Simulation summary

HfMnCoRh (space group F-43m, cubic) by LDA -> volume 13.8 Å³/atom
Ag4TiTeS3 (space group Cm, monoclinic) by PBEsol -> mh* (harmonic average over directions) 1.000 m_e, G_VRH 16.35 GPa, isotropic Young's modulus in the Voigt–Reuss–Hill (VRH) scheme 44.46 GPa, highest zone-center phonon frequency of the computed cell 406.2 cm⁻¹, mixing enthalpy with respect to I-42m Ag4TiTe4 and I-42m Ag4TiS4 5.385 meV/atom, Poisson's ratio (Hill) 0.359
KSeO4 (space group P-1) by PBE0 (remark: doubtful: the step to a band edge, which was taken from another method's bands, may not hold here) -> calculated bandgap 6.44 eV
Ga4N2PAs (space group Pm, monoclinic) by r²SCAN -> mass density 5.311 g cm⁻³, mean distance to the closest neighbouring atom 2.078 Å, unit cell dimension a 5.914 Å, b 3.542 Å, cell parameter along the c axis 6.160 Å, cell angle beta (conventional cell) 90.01 deg
UNI (space group P4/nmm, tetragonal) by vdW-DF2 (remark: doubtful) -> DOS within ~0.2 eV of EF 1.161 states/eV per atom, electron spin polarization in an energy window around EF 100 %
Ca2CuSi (space group Amm2, orthorhombic) by LAK -> volume 24.6 Å³/atom
ScCuHfS4 (space group Imma, orthorhombic) by GAM -> calculated direct gap Eg,dir 0.242 eV
YTeBr (space group P4/nmm, tetragonal), fixed YTeCl cell by vdW-DF-C09 -> calculated bandgap 0.43 eV